Computed values

Within PBEsol+DMFT, vanadium replacing Nb (site 1 of 2) in Nb4B2SnAs [P-6m2, no. 187] (1 of 16 replaced) is found to have a maximum PM-phase persistent d-shell moment of 0.167 Bohr magnetons and a max. instantaneous d moment of 1.817 Bohr magnetons.
Within PBEsol+DMFT, MnBiVO5 [P1, no. 1] is found to have a maximum PM-phase persistent d-shell moment of 4.822 Bohr magnetons and a max. instantaneous d moment of 4.841 Bohr magnetons.
Ga replacing Al (Ga_Al) in Ti2Rh2CoCuAl2 [P-4m2, no. 115] (1 of 8 replaced) was studied in PBEsol+DMFT, where its maximum PM-phase persistent d-shell moment equals 0.677 Bohr magnetons and its max. instantaneous d moment equals 1.570 Bohr magnetons.
Within PBEsol+DMFT, a (110) slab of NiCuTe [F-43m, no. 216] (4.1 Å slab) is found to have a maximum PM-phase persistent d-shell moment of 0.283 Bohr magnetons, a max. instantaneous d moment of 0.955 Bohr magnetons and a quasiparticle mass enhancement 1/Z of 1.709.
Within PBEsol+DMFT, a (100) slab of FeRh2Ge [I4/mmm, no. 139] (4.0 Å slab) is found to have a maximum PM-phase persistent d-shell moment of 2.948 Bohr magnetons and a max. instantaneous d moment of 3.058 Bohr magnetons.
Within PBEsol+DMFT, CoAg [P-3m1, no. 164] is found to have a maximum PM-phase persistent d-shell moment of 1.564 Bohr magnetons and a max. instantaneous d moment of 1.847 Bohr magnetons.
A neutral Pt vacancy defect (Vac_Pt) in FePtNi2 [P4/mmm, no. 123] (32-site supercell) was studied in PBEsol+DMFT, where its maximum PM-phase persistent d-shell moment equals 2.774 Bohr magnetons and its max. instantaneous d moment equals 2.930 Bohr magnetons.
TaNb2Ge6 [C222, no. 21] was studied in PBEsol+DMFT, where its maximum PM-phase persistent d-shell moment equals 0.097 Bohr magnetons, its max. instantaneous d moment equals 1.726 Bohr magnetons and its quasiparticle mass enhancement 1/Z equals 1.050.
Mg7CuO8 [P4/mmm, no. 123] was studied in PBEsol+DMFT, where its maximum PM-phase persistent d-shell moment equals 0.925 Bohr magnetons and its max. instantaneous d moment equals 0.963 Bohr magnetons.
Within PBEsol+DMFT, Cr substituting for Pt in L12 Fe3Pt [Pm-3m] (1 in 8) is found to have a maximum PM-phase persistent d-shell moment of 2.239 Bohr magnetons and a max. instantaneous d moment of 3.019 Bohr magnetons.
Within PBEsol+DMFT, HfWTi2O8 [Cmmm, no. 65] is found to have a maximum PM-phase persistent d-shell moment of 0.092 Bohr magnetons, a max. instantaneous d moment of 1.149 Bohr magnetons and a quasiparticle mass enhancement 1/Z of 1.042.
As replacing S (As_S) (site 2 of 3) in WVS3Se [Imm2, no. 44] (1 of 12 replaced) was studied in PBEsol+DMFT, where its maximum PM-phase persistent d-shell moment equals 0.585 Bohr magnetons and its max. instantaneous d moment equals 1.885 Bohr magnetons.
Within PBEsol+DMFT, a (110) film of ScAu (about 14 Å thick, with Ti for the outermost Sc) is found to have a maximum PM-phase persistent d-shell moment of 1.527 Bohr magnetons, a max. instantaneous d moment of 2.100 Bohr magnetons and a quasiparticle mass enhancement 1/Z of 2.246.
Vanadium replacing Si (site 1 of 3) in Fe11Si5 [Pm-3m, no. 221] (doped with 10% vanadium) was studied in PBEsol+DMFT, where its maximum PM-phase persistent d-shell moment equals 2.338 Bohr magnetons and its max. instantaneous d moment equals 2.603 Bohr magnetons.
Within PBEsol+DMFT, Na replacing Ti (Na_Ti) in Ti2AlN MAX phase (1 of 16 replaced) is found to have a maximum PM-phase persistent d-shell moment of 0.116 Bohr magnetons and a max. instantaneous d moment of 1.557 Bohr magnetons.
Within PBEsol+DMFT, the neutral Cs self-interstitial (Cs_i) in Cs2AuMnBr6 [I4/mmm, no. 139] (30-site supercell) is found to have a maximum PM-phase persistent d-shell moment of 4.617 Bohr magnetons and a max. instantaneous d moment of 4.663 Bohr magnetons.